First-principles data

Sc3SnP2 (P63/mmc); r²SCAN+D3(BJ); E_form -1.4 eV per atom
Al2B2P3Sb (R3m); DFT (LDA) (remark: doubtful: it includes the strain energy of another functional's geometry); E_form -0.2 eV per atom
Pb2HgSTe2 (I4/mmm); SevenNet-0 (machine-learned potential); E_form -0.3 eV per atom
tantalum indium telluride (Ta3In2Te6) (R32); hybrid DFT (HSE06); E_form -0.4 eV per atom
intermetallic MnPt7 (I4/mmm); DFT-PBEsol; E_form -0.2 eV per atom
In4NPAs2 (P-4m2); WC; E_form -0.1 eV per atom
intermetallic AgAu2Al3In (Amm2); PET-OMAD-S (machine-learned potential); E_form -0.1 eV per atom
lanthanum palladium oxide (La3Pd2O7) (I4/mmm); mBEEF (remark: doubtful: it includes the strain energy of another functional's geometry); E_form -2.4 eV per atom
Sc4PtNi2Ge (R-3m); DFT (r2SCAN); E_form -0.8 eV per atom
hafnium titanium sulfide (HfTi2S6) (P-31m); rev-vdW-DF2; E_form -1.5 eV per atom
CdHg4SeTe4 (Imm2); r²SCAN+rVV10; E_form -0.2 eV per atom
CCl3F3Sn (C2/m); DFT (r2SCAN) (remark: doubtful: it includes the strain energy of another functional's geometry); E_form -1.3 eV per atom
barium palladium fluoride (Ba2PdF6) (I4/mmm); DFT-PBEsol (remark: doubtful: a missing or small moment may come from starting with too little spin, or none); E_form -2.9 eV per atom
lithium scandium zirconium oxide (LiScZr2O6) (R3); SevenNet-0+D3(BJ) (machine-learned potential); E_form -3.3 eV per atom
In2B4AsPSb4 (Cm); DFT (r2SCAN); E_form 0.2 eV per atom
KAg2PCl6 (R3); r²SCAN+D3(BJ); E_form -0.9 eV per atom
Sc2CrNi9 (P4/mmm); PET-OMat-S (machine-learned potential); E_form -0.3 eV per atom
cobalt rhodium arsenide (CoRhAs2) (P21/m); DFT (r2SCAN); E_form -0.4 eV per atom
InGa5P2Bi4 (P3m1); hybrid DFT (HSE06) (remark: doubtful: it includes the strain energy of another functional's geometry); E_form 0.0 eV per atom
intermetallic W4Mo3 (I4/mmm); PET-MAD-S 1.6 (machine-learned potential); E_form 0.0 eV per atom
CdSn2O2I2 (C2/m); DFT (LDA); E_form -1.4 eV per atom
TaNb6WC4 (P3m1); DFT (r2SCAN); E_form -0.6 eV per atom
Sc6AlGaO (P4/nmm); SevenNet-0 (machine-learned potential); E_form -1.0 eV per atom
V4Rh4As3P (Pm); PET-OMat-S (machine-learned potential); E_form -0.5 eV per atom